Simulation summary

Cu₄Tl₃InTe₈ in C2, No. 5 / DFT-PBEsol / ΔH_mix relative to CuInTe₂ (I4̄2d) and CuTlTe₂ (I4̄2d) 0.628 meV atom⁻¹